{"formula": "Cs2MnF2Cl4", "sg": "I4/mmm", "xc": "PET-OMat-S (machine-learned potential)", "lowest zone-centre optic mode frequency (negative when imaginary) [cm⁻¹]": -38.53}
{"formula": "VW2GeSi5", "sg": "Fmm2", "xc": "PET-MAD-S 1.6 (machine-learned potential)", "lowest zone-centre optic mode frequency (negative when imaginary) [cm⁻¹]": 139.3}
{"formula": "Zr4WZn3", "sg": "P4/mmm", "xc": "PBEsol", "lowest zone-centre optic mode frequency (negative when imaginary) [cm⁻¹]": 68.88}
{"formula": "ruthenium iridium silicide Ru2IrSi3", "sg": "P4/mmm", "xc": "PET-OMAD-S (machine-learned potential)", "lowest zone-centre optic mode frequency (negative when imaginary) [cm⁻¹]": 77.07}
{"formula": "La8Ag2Al intermetallic", "sg": "C2/m", "xc": "PET-OMAD-S (machine-learned potential)", "lowest zone-centre optic mode frequency (negative when imaginary) [cm⁻¹]": 17.60}
{"formula": "BaGaAl", "sg": "P4/nmm", "xc": "MACE-MPA-0 (machine-learned potential)", "lowest zone-centre optic mode frequency (negative when imaginary) [cm⁻¹]": 60.55}
{"formula": "MnNi2Ga3 intermetallic", "sg": "P4/mmm", "xc": "PBEsol", "lowest zone-centre optic mode frequency (negative when imaginary) [cm⁻¹]": 100.4}
{"formula": "TiNb2Mo", "sg": "F-43m", "xc": "PET-OMat-S (machine-learned potential)", "lowest zone-centre optic mode frequency (negative when imaginary) [cm⁻¹]": 134.4}